Calculated properties

r2SCAN meta-GGA gives zincblende NSc a theoretical lowest direct bandgap of 2.83 eV. When NSc (rock-salt, Fm-3m) is measured, the smallest direct gap is 2.1 eV. HSE06 hybrid DFT predicts that Ga2O9Tb4 in #14 (remark: 4f levels left out) has a theoretical lowest direct bandgap of 5.22 eV. HSE06 hybrid DFT predicts that Al2TaO4N in Pnma has a theoretical lowest direct bandgap of 4.03 eV and a theoretical fundamental gap including spin–orbit effects of 4.02 eV. r²SCAN0 gives MgO6Pa2 in #15 a theoretical lowest direct bandgap of 5.98 eV, a theoretical density of 8.74 g/cm³ and an E_hull (compound itself excluded from the hull) of -20 meV per atom. r²SCANh predicts that CaO5Ti2 in #59 has a theoretical lowest direct bandgap of 4.52 eV, a theoretical density of 3.51 g/cm³ and an E_hull (compound itself excluded from the hull) of 24 meV per atom. HSE06 hybrid DFT predicts that TiFeIrGa in F-43m has a theoretical lowest direct bandgap of 0.93 eV. HSE06 hybrid DFT predicts that HgO3Ta in #98 has a theoretical lowest direct bandgap of 4.39 eV. HSE06 hybrid DFT gives VBO4 in P3121 a theoretical lowest direct bandgap of 4.63 eV. r²SCAN+rVV10 gives INbO2 in #8 a theoretical lowest direct bandgap of 2.04 eV. HSE06 hybrid DFT gives In2O4W in #164 a theoretical lowest direct bandgap of 3.56 eV, a theoretical fundamental gap including spin–orbit effects of 3.08 eV, a theoretical density of 5.56 g/cm³ and an E_hull (compound itself excluded from the hull) of 133 meV per atom. HSE06+D3 gives 1T-HfS2 a theoretical lowest direct bandgap of 2.66 eV, a theoretical fundamental gap including spin–orbit effects of 1.57 eV, a theoretical density of 6.32 g/cm³ and an E_hull (compound itself excluded from the hull) of -80 meV per atom. In the lab, it shows a band gap of 1.96 eV (indirect) and a density of 6.03 g/cm³ (hexagonal, theoretical density). HSE06 hybrid DFT predicts that CsN6VW2 in #88 has a theoretical lowest direct bandgap of 2.39 eV. HSE06+D3 gives OTl2 in #164 a theoretical lowest direct bandgap of 1.04 eV, a theoretical density of 10.69 g/cm³ and an E_hull (compound itself excluded from the hull) of -43 meV per atom. In experiments on OTl2 (R-3m), the density is 10.45 g/cm³. r2SCAN meta-GGA gives HgBe4I10 in C2/m a theoretical lowest direct bandgap of 2.36 eV. HSE06 hybrid DFT predicts that orthorhombic O3PbZr (NM calculation) has a theoretical lowest direct bandgap of 3.93 eV and a theoretical density of 8.03 g/cm³. When O3PbZr (Pbam) is measured, the density is 8.3 g/cm³. r2SCAN meta-GGA gives Al2Mg3O18Si6 in #66 a theoretical lowest direct bandgap of 5.16 eV. HSE06 hybrid DFT predicts that Mg4Si6O6N6Te in P-43m has a theoretical lowest direct bandgap of 4.49 eV. r²SCAN+U gives Fe3Na4O16P4Sr in #6 a theoretical lowest direct bandgap of 3.29 eV. HSE06 hybrid DFT predicts that CdCsRbSnTe4 in #23 has a theoretical lowest direct bandgap of 1.97 eV and a theoretical fundamental gap including spin–orbit effects of 1.28 eV. HSE06 hybrid DFT predicts that ScSiTe3 in #148 has a theoretical lowest direct bandgap of 1.76 eV. HSE06 hybrid DFT predicts that AsMg2SbZn in #156 has a theoretical lowest direct bandgap of 1.15 eV. HSE06 hybrid DFT predicts that Ba2InSbO6 in Fm-3m has a theoretical lowest direct bandgap of 2.71 eV, a theoretical density of 7.12 g/cm³ and an E_hull (compound itself excluded from the hull) of -56 meV per atom. In experiments on Ba2InSbO6 (tetragonal), the density is 7.33 g/cm³. HSE06 hybrid DFT gives Nd2Te3 in Pnma (remark: 4f levels left out) a theoretical lowest direct bandgap of 0.37 eV. When Nd2Te3 (Th3P4 type, I-43d) is measured, the band gap is 0.6 eV. HSE06 hybrid DFT gives AlCH in P4/nmm a theoretical lowest direct bandgap of 1.78 eV. r²SCANh gives Al6Ga2P6S3 in #36 a theoretical lowest direct bandgap of 3.23 eV, a theoretical fundamental gap including spin–orbit effects of 3.07 eV, a theoretical density of 2.70 g/cm³ and an E_hull (compound itself excluded from the hull) of 30 meV per atom. HSEsol gives F2O in #41 a theoretical lowest direct bandgap of 6.43 eV, a theoretical density of 1.46 g/cm³ and an E_hull (compound itself excluded from the hull) of 45 meV per atom. HSE06 hybrid DFT gives AlCNSi in #31 a theoretical lowest direct bandgap of 4.78 eV, a theoretical density of 3.25 g/cm³ and an E_hull (compound itself excluded from the hull) of 49 meV per atom. HSE06 hybrid DFT predicts that O4Pb2Ti in #135 has a theoretical lowest direct bandgap of 2.86 eV, a theoretical fundamental gap including spin–orbit effects of 2.64 eV, a theoretical density of 7.67 g/cm³ and an E_hull (compound itself excluded from the hull) of 12 meV per atom. HSE06 hybrid DFT gives GeSbTe4Y in #62 a theoretical lowest direct bandgap of 0.80 eV. r²SCANh predicts that Al9C10Mg5Y in #1 has a theoretical lowest direct bandgap of 2.43 eV, a theoretical fundamental gap including spin–orbit effects of 2.39 eV, a theoretical density of 3.21 g/cm³ and an E_hull (compound itself excluded from the hull) of 40 meV per atom. HSE06 hybrid DFT predicts that CdZn2TeIBr3 in C2221 has a theoretical lowest direct bandgap of 2.72 eV. HSE06 hybrid DFT predicts that ordered Mg0.25Hg0.5Cd0.25S in #121 has a theoretical lowest direct bandgap of 1.73 eV.